With PBE, we obtain for CoIr2 (space group P-3m1) (ε_biax = +3% in the (0001) plane) a magnetic moment of 0.55 μB per atom. Calculations on Ca3VCAs2 (space group P-6m2) with LDA yield a magnetic moment of 0.29 μB per atom. With PBE, we obtain for BaMnPbAs (space group Imm2) a theoretical density of 6.871 g/cm^3, an average nearest-neighbor distance ⟨dNN⟩ of 2.928 angstrom, an a-axis lattice constant of 4.125 angstrom, a b of 4.369 angstrom, a c-axis lattice parameter of 25.45 angstrom and a first-shell ⟨d⟩ at the As site of 3.071 angstrom. Calculations on HfPtSi (space group F-43m) (lattice fixed to that of HfNiSi) with SevenNet-l3i5 (machine-learned potential) yield a lowest ω_opt(Γ) (< 0 if imaginary) of 223.1 cm-1.